When the reaction Ru(C2H5)Cp(CO)2* + O* → Ru(C2H4)Cp(CO)2* + OH* on Ru(0001) precovered with 7.5 O per nm² (lateral cell area: 1.59 nm²) is calculated with r²SCAN+rVV10//rev-vdW-DF2 (remark: the same calculation in rev-vdW-DF2 missed its lab check on clean surfaces' barriers; the clean surface's cell may differ in width), the difference in gas-referenced transition-state energy between the covered and clean surfaces (covered − clean) is 1.84 eV.

We ran scalar-relativistic r²SCAN on a single gas-phase pair of neutral Sr and W atoms (lowest-lying electronic state obtained) and found that its energy of the highest occupied orbital at an internuclear distance of 0.35 Å is -2.97 eV, its energy of the highest occupied orbital at an internuclear distance of 0.4 Å is -5.01 eV, its energy of the highest occupied orbital at an internuclear distance of 0.45 Å is -5.91 eV, its energy of the highest occupied orbital at an internuclear distance of 0.5 Å is -6.17 eV, its energy of the highest occupied orbital at an internuclear distance of 0.6 Å is -6.05 eV and its energy of the highest occupied orbital at an internuclear distance of 0.7 Å is -5.81 eV.